Compound & System & Method & Remark & Initial-state O 1s binding-energy shift (relative to its element's mean in the defect-free film) [eV] & Initial-state O 1s binding-energy shift (relative to the same atom without the defect) [eV] \\
\hline
underdense amorphous InGaZnO4 of density 5.24 g/cm³ & O atom (bonded to 2 Ga and 1 Zn; 2.94 Å from the defect) at an O vacancy holding one H (charge +1; as H on metal; the missing O was bonded to 2 Ga and 2 Zn; nearest metals Ga at 1.8 Å, Ga at 1.9 Å, Zn at 2.6 Å, Zn at 3.3 Å and Zn at 3.6 Å) & r²SCAN & not checked against measurements; a learned potential made the glass; without the cell's charged background, about 0.2 eV higher per unit of positive charge; with the core hole its sign may differ & 0.61 & 0.22 \\